Simulation summary

| crystal | symmetry | system | method | remark | result |
|---|---|---|---|---|---|
| intermetallic Ta2WCo9 | #166 | - | MACE-MPA-0 (machine-learned potential) | - | cell volume per atom 12.0 Å3/atom |
| MoSeTe | #160 | isolated sheet, number of layers: 1 | PBE+D3(BJ) | doubtful | average electron effective mass 0.61 m₀ |
| InAlPAs | #160 | - | PET-MAD-S 1.6 (machine-learned potential) | - | E_form -0.49 eV/atom |
| TiGeO4 | Cmmm | - | SevenNet-l3i5 (machine-learned potential) | - | cell volume per atom 10.2 Å3/atom |
| Au5InSn6 | C2/m | - | SevenNet-l3i5 (machine-learned potential) | - | K_0 60 GPa |
| Ta2NbC3 (tantalum niobium carbide) | #164 | N-for-C substitution (N_C) (next to 3 Nb and 3 Ta), sublattice concentration 1/12 | WC | doubtful: the k-mesh, or the interpolation on it, may be too coarse | mean density of states in a window of roughly ±0.4 eV centred on E_F 0.308 states/eV per atom |
| LaB5C | #99 | (110) face, thickness t = 5.9 Å | DFT-PBE | - | mean NN distance 1.806 angstrom; separation of the film's two opposite outermost atomic planes 4.692 angstrom; shortest nearest-neighbor distance 1.597 angstrom |
| AuCuSn2 | Pnnm | (010) surface, 7.2 Å film | DFT (LDA) | - | mean density of states in a window of roughly ±0.2 eV centred on E_F 0.523 states/eV per atom |
| intermetallic Co2PtAl | #47 | (110) face, thickness t = 4.3 Å | SevenNet-l3i5 (machine-learned potential) | - | surface energy per unit area 1.90 J m-2 |
| Ba2BiPbO6 (barium bismuth lead oxide) | #12 | - | MACE-MPA-0 (machine-learned potential) | - | E_form -1.92 eV/atom |
| olivine-type lithium iron arsenate | - | - | DFT-HSE06 | not the ground state | net spin moment 0.57 μB/atom |
| intermetallic CrRuCuIn | #99 | (110) face, thickness t = 4.5 Å | DFT-PBEsol | not the ground state; doubtful: the cells may differ in a second way, such as a distortion that only some of them made, so their differences needn't come from the stated change | mean NN distance 2.448 angstrom; separation of the film's two opposite outermost atomic planes 3.050 angstrom; shortest nearest-neighbor distance 2.254 angstrom |